r2SCAN run on GaAl2As3 in Imm2 finished: density ρ = 4.223 g/cc, mean nearest-neighbor separation = 2.456 Å, a-axis length = 4.013 Å, length of lattice vector b = 12.04 Å, c lattice constant = 5.672 Å, ⟨d⟩ from the Al site to its 4 NNs = 2.456 Å
PBE run on Ti in P6/mmm finished: N(EF) = 0.903 states/eV per atom
r2SCAN run on Cd2Pt2VCr in Cm finished: net spin moment = 0.00 μ_B/atom
PBE run on CdMg3O4 in Pm-3m, -1% (111) biaxial strain finished: a-axis length = 4.415 Å, density ρ = 4.811 g/cc, mean nearest-neighbor separation = 2.208 Å, shortest Cd–neighbor distance in the first coordination shell = 2.208 Å, longest Cd bond length in the first coordination shell = 2.208 Å, relative change in the (111) interplanar spacing = 0.572 %
PET-MAD-S 1.6+D3(BJ) (machine-learned potential) run on W4SSe7 in P3m1, +2.4% (0001) biaxial strain finished: volume per atom = 21.3 A^3/atom
PBEsol run on ZrGe2SiO8 in C2, +3% biaxial strain in the (001) plane finished: longest Ge bond length in the first coordination shell = 1.750 Å, relative change in the (001) interplanar spacing = 0.405 %
PBE run on cubic perovskite RbZnF3 in Pm-3m, +0.5% biaxial strain in the (111) plane finished: effective mass of electrons = 0.42 mₑ
EAM (force field) run on Fe6Ta7 in R-3m, -0.8% (0001) biaxial strain finished: volume per atom = 14.3 A^3/atom